Computed values

crystal & functional & remark & result \\
\hline
film of Mo$_2$GaC(10$\bar{1}$0) (P6$_3$/mmc) on YF$_3$(010) (Pnma) & r2SCAN+rVV10 with HSE06 band edges & this method failed a lab check: a barrier's change between two metals on one substrate & n-type Schottky barrier height 2.98 eV; p-type Schottky barrier height 7.33 eV \\
Ga$_2$O$_3$(0001) (R$\bar{3}$c) on Mo(111) (Im$\bar{3}$m) & r2SCAN+rVV10 & an idealized interface; this method failed its lab check & inverse interface capacitance 1/C$_i$ (ions relaxed) 0.1 m²/F; additional equivalent oxide thickness (EOT) including ionic relaxation 0.0 angstrom \\
InAsP (P content 37.5%)/InGaAs (In content 87.5%) heterojunction, coherently strained to (110)-oriented GaSb & HSE06+SOC & - & barrier height for electrons going from InAs$_{0.625}$P$_{0.375}$ to In$_{0.875}$Ga$_{0.125}$As -0.149 eV; barrier height for holes going from InAs$_{0.625}$P$_{0.375}$ to In$_{0.875}$Ga$_{0.125}$As -0.130 eV; calculated bandgap of InAs$_{0.625}$P$_{0.375}$ 0.456 eV; calculated bandgap of In$_{0.875}$Ga$_{0.125}$As 0.177 eV \\
film of Zr$_5$Al$_3$C(10$\bar{1}$0) (P6$_3$/mcm) on TiO$_2$(112) (I4$_1$/amd) & r2SCAN+rVV10 with HSE06 band edges & this method failed a lab check: a barrier's change between two metals on one substrate & n-type Schottky barrier height 0.18 eV; p-type Schottky barrier height 3.41 eV \\
V contact to Si(001) & DFT (r2SCAN) & - & specific interfacial energy 0.13 J/m^2 \\
a-Tm$_2$O$_3$ in contact with InP & dielectric-dependent PBE0 & a learned potential made the glass; this method failed its lab check; 4f levels left out & calculated gate dielectric bandgap 5.656 eV \\
ZrAl$_3$ contact to InP(001) & r2SCAN with HSE06 band edges & this method failed its lab check & n-type Schottky barrier height 0.23 eV; p-type Schottky barrier height 1.11 eV \\
TaSi$_2$(11$\bar{2}$1) (C40 type)/Au(111) interface & r2SCAN+rVV10 & - & interfacial work of separation 2.59 J/m^2; work of adhesion (limited to the metal's work of cohesion) 2.45 J/m^2; contact angle 0 degrees; interface distance d$_{int}$ 2.00 angstrom \\
GaAs/In$_{0.3125}$Al$_{0.6875}$As$_{0.4375}$P$_{0.5625}$ heterojunction, coherently strained to (001)-oriented GaAs & HSE06+SOC & - & barrier height for electrons going from GaAs to In$_{0.3125}$Al$_{0.6875}$As$_{0.4375}$P$_{0.5625}$ 0.157 eV; barrier height for holes going from GaAs to In$_{0.3125}$Al$_{0.6875}$As$_{0.4375}$P$_{0.5625}$ 0.573 eV; calculated bandgap of GaAs 1.304 eV; calculated bandgap of In$_{0.3125}$Al$_{0.6875}$As$_{0.4375}$P$_{0.5625}$ 2.034 eV \\
Ga$_2$O$_3$(0001) (R$\bar{3}$c) on GeS(100) (Pnma) & r2SCAN+rVV10 & - & interfacial work of separation 0.76 J/m^2; minimum interfacial distance 1.97 angstrom; interface dipole 0.19 eV \\
ThTe(110) (Pm$\bar{3}$m) on MgGeAs$_2$(100) (I$\bar{4}$2d) & r2SCAN+rVV10 & - & minimum interfacial distance 2.77 angstrom; interface dipole -1.43 eV \\
1L-TiS$_3$ in contact with CoSi$_2$(111) & r2SCAN+rVV10 with HSE06 band edges & this method failed a lab check: a barrier's change between two contacts, against spectra & n-type Schottky barrier height 0.281 eV; p-type Schottky barrier height 0.835 eV \\